Simulation summary

* CdB2O3F2 (space group P31m, #157): r2SCAN+rVV10 mass per unit volume 5.035 g cm⁻³, nearest-neighbor distance averaged over all atoms 1.563 Å, a 4.384 Å, lattice constant c 4.361 Å, mean distance between the cadmium site and the 3 closest atoms 2.292 Å
* Sr4ZnCdSi4O2S12 (space group P-4, #81): HSE06 mass per unit volume 3.163 g cm⁻³, nearest-neighbor distance averaged over all atoms 2.178 Å, a 9.452 Å, lattice constant c 6.214 Å, average Si-site bond length (first coordination sphere) 1.671 Å
* WPt5 (space group P4/mmm): PBEsol mass per unit volume 21.27 g cm⁻³, nearest-neighbor distance averaged over all atoms 2.739 Å, a 2.750 Å, lattice constant c 11.96 Å, mean distance between the tungsten site and the 12 closest atoms 2.735 Å
* Ba2PBr (space group R-3m, #166): HSE06 mass per unit volume 4.260 g cm⁻³, nearest-neighbor distance averaged over all atoms 3.269 Å, a 4.687 Å, mean distance between the phosphorus site and the 6 closest atoms 3.179 Å; vs measured: density 4.33 g/cm³ (anti-α-NaFeO2 type), a = 4.67, c = 23.38 Å (anti-α-NaFeO2 type)
* Ca3Ir2O6 (space group R-3c, #167): r2SCAN mass per unit volume 7.333 g cm⁻³, nearest-neighbor distance averaged over all atoms 2.136 Å, a 8.925 Å, lattice constant c 11.83 Å, mean distance between the iridium site and the 6 closest atoms 2.093 Å
* Na3PS4 (space group Pmn21): HSE06 mass per unit volume 1.824 g cm⁻³, nearest-neighbor distance averaged over all atoms 2.293 Å, a 8.428 Å, b-axis lattice constant 7.259 Å, lattice constant c 6.790 Å, average S-site bond length (first coordination sphere) 2.039 Å; vs measured: Na3PS4 (cubic, I-43m): density 2.2 g/cm³ (approximate value)
* Pd3Cd7 (space group Im-3m, #229): r2SCAN mass per unit volume 8.752 g cm⁻³, nearest-neighbor distance averaged over all atoms 2.767 Å, a 9.434 Å, average Cd-site bond length (first coordination sphere) 2.862 Å
* ZnPb4Se5 (space group R-3m, #166): HSE06 mass per unit volume 7.921 g cm⁻³, nearest-neighbor distance averaged over all atoms 2.974 Å, a 4.232 Å, lattice constant c 52.27 Å, mean distance between the zinc site and the 6 closest atoms 2.793 Å
* Ba3CoV2O9 (space group P-3m1): r2SCAN mass per unit volume 6.357 g cm⁻³, nearest-neighbor distance averaged over all atoms 2.070 Å, a 5.604 Å, lattice constant c 6.885 Å, mean distance between the vanadium site and the 6 closest atoms 1.924 Å
* LiCuIn2Se4 (space group I-42m, #121): r2SCAN mass per unit volume 5.057 g cm⁻³, nearest-neighbor distance averaged over all atoms 2.484 Å, a 5.872 Å, lattice constant c 11.73 Å, mean distance between the lithium site and the 4 closest atoms 2.525 Å
* PdF3 (space group R-3c, #167), +3.6% (10-10) biaxial strain: r2SCAN mass per unit volume 5.026 g cm⁻³, nearest-neighbor distance averaged over all atoms 2.012 Å, smallest first-neighbour distance of palladium 2.011 Å, first-shell Pd bond distance (max.) 2.031 Å, strain perpendicular to the (10-10) plane -3.647 %
* FeTl5Cd (space group Ama2, #40): PBEsol mass per unit volume 11.52 g cm⁻³, nearest-neighbor distance averaged over all atoms 2.882 Å, a 9.637 Å, b-axis lattice constant 7.779 Å, lattice constant c 9.154 Å, average Tl-site bond length (first coordination sphere) 3.201 Å